Crystal	System	Functional	Remark	Result
a-InGaZnO4 (cooling rate 270 K/ps)	Ga atom (bonded to 4 O at 1.82 to 1.88 Å), defect-free quenched configuration #2	r²SCAN with semicore states	such values missed their lab check; a learned potential made the glass	⁷¹Ga quadrupolar coupling constant C_Q -18.5 MHz
glassy Ga2O3	Ga atom (bonded to 5 O at 1.89 to 2.06 Å), defect-free quenched configuration #1	HSE06 on r²SCAN geometries	such values missed their lab check; a learned potential made the glass	⁷¹Ga quadrupolar coupling constant C_Q -7.1 MHz
In-Ga-Zn oxide (amorphous, 2:1:1 metal atomic ratio)	Ga atom (bonded to 4 O; 3.55 Å from the defect) at an O vacancy holding one H (charge +1; as H on metal; the missing O was bonded to 2 Ga and 1 Zn; nearest metals Ga at 1.8 Å, Zn at 1.9 Å, Ga at 2.6 Å, Ga at 2.7 Å and Ga at 3.7 Å)	DFT (r2SCAN)	such values missed their lab check; a learned potential made the glass	⁷¹Ga quadrupolar coupling constant C_Q 18.2 MHz; EFG asymmetry parameter η 0.89
In-Ga-Zn oxide (amorphous, 1:2:1 metal atomic ratio)	Ga atom (bonded to 4 O at 1.81 to 1.89 Å) (the 2nd highest in coupling of 3 such), defect-free quenched configuration #4	DFT (r2SCAN)	such values missed their lab check; a learned potential made the glass	⁷¹Ga quadrupolar coupling constant C_Q -12.5 MHz; EFG asymmetry parameter η 0.76